DFT results

Crystal & System & Method & Remark & Electron work function (EWF) with adsorbate [eV] \\
\hline
Ru(0001)-p(2×2)-O (θ = 1/4, hcp sites) & intact adsorbed Cr(CO)6, θ = 0.99 nm⁻² & r²SCAN on r²SCAN+rVV10 geometries & at best metastable, as a reacted form is lower & 5.23 \\